First-principles data

compound, symmetry, system, method, remark, defect formation energy [eV]
Al4BAs5, R3m, "neutral As antisite on the Al site (site 2 of 4), relative to the pure elements, supercell of 40 atoms", MACE-MPA-0+D3(BJ) (machine-learned potential), -, 1.79
Ge2Si3, R3m, "neutral Si-on-Ge antisite (next to 4 Ge), 40-atom cell, Si-rich", DFT-PBEsol, doubtful: it includes the strain energy of another functional's geometry, 0.09
Ta5Si3, Fmmm, "neutral Si vacancy (10-fold site), 32-atom cell, Si-rich", DFT-PBEsol, doubtful, 4.46
ordered In0.125Ga0.875As, P1, "neutral vacant Ga site (site 3 of 7), relative to the pure elements, supercell of 32 atoms", PBEsol+D3, doubtful: it includes the strain energy of another functional's geometry, 2.99
CoNiSi4, Pmmn, "neutral Co-on-Ni antisite, 24-atom cell, from the pure elements", DFT-PBE, -, -0.05
ordered Sn0.5Ge0.5, Fmmm, "neutral C at an interstitial site, biaxially strained by +3% in the (001) plane, supercell of 36 atoms, tin-rich", DFT (r2SCAN), doubtful: it includes the strain energy of another functional's geometry, 1.91
ordered NbAs0.5P0.5, Imm2, "neutral vacant As site, +2% biaxial strain in the (001) plane ({001} in the parent tetragonal cell), 36-atom supercell, referenced to the pure elements", SevenNet-0 (machine-learned potential), -, 2.50
HfGeSi4N8, I-4, "neutral Ge interstitial, relative to the pure elements, supercell of 28 atoms", SevenNet-0 (machine-learned potential), -, 4.74
ordered Zr0.5Ti0.5N, R-3m, "neutral vacant N site (next to 6 Zr), relative to the pure elements, supercell of 32 atoms", DFT-PBE, doubtful: it includes the strain energy of another functional's geometry, 3.42
La3YO6, Cm, "neutral Y-on-La antisite (site 2 of 3), 30-atom cell, from the pure elements", MACE-MPA-0 (machine-learned potential), -, 0.01
ZrTiCN, R3m, "neutral N antisite on the C site, relative to the pure elements, supercell of 28 atoms", DFT (r2SCAN), -, -1.87
CsBe2BO3F2, R32, "neutral F vacancy, 36-atom cell, from the pure elements", SevenNet-0 (machine-learned potential), -, 4.75
WNbO4, P-6m2, "neutral vacant O site (next to 3 Nb), relative to the pure elements, supercell of 24 atoms", DFT (r2SCAN), doubtful: it includes the strain energy of another functional's geometry, 4.67
ordered W0.875Mo0.125, P-4m2, "neutral W antisite on the Mo site, 32-atom supercell, Mo-rich conditions", rSCAN, doubtful: it includes the strain energy of another functional's geometry, -0.09
NbMoB4, P6/mmm, "neutral Mo-on-Nb antisite, 24-atom cell, from the pure elements", DFT-PBE, doubtful: it includes the strain energy of another functional's geometry, 1.29
WTaSSe3, P3m1, "neutral vacant Se site (site 2 of 3), relative to the pure elements, supercell of 24 atoms", optB88-vdW, -, 2.35
Hf2Y2O7, C2/m, "neutral vacant O site (4-fold site), relative to the pure elements, supercell of 33 atoms", DFT-PBEsol, -, 6.56
MoMnO4, P2/c, "neutral vacant Mo site, relative to the pure elements, supercell of 24 atoms", r2SCAN+rVV10, not the ground state; doubtful: it includes the strain energy of another functional's geometry, 4.39
NbSe2, -, "neutral Nb vacancy in a sheet, 36-atom cell, Se-rich", DFT-PBEsol, doubtful: it includes the strain energy of another functional's geometry, 2.39
half-Heusler PdScSb, -, "neutral Pd antisite on the Sc site, relative to the pure elements, supercell of 24 atoms", DFT-PBEsol, doubtful, 3.49
WS2, P63/mmc, "neutral vacant S site, 24-atom supercell, S-rich conditions", PBE+D3(BJ), -, 3.46
ordered WS1.5Se0.5, P-3m1, "neutral vacant Se site, relative to the pure elements, supercell of 36 atoms", PBE+D3(BJ), -, 2.72
Ti2CO, R-3m, "neutral vacant Ti site, relative to the pure elements, supercell of 28 atoms", DFT-PBEsol, -, 3.44
ordered Hf0.25Zr0.25Ti0.5O2, Cmm2, "neutral vacant Ti site (site 1 of 2), relative to the pure elements, supercell of 24 atoms", DFT (r2SCAN), doubtful: it includes the strain energy of another functional's geometry, 16.15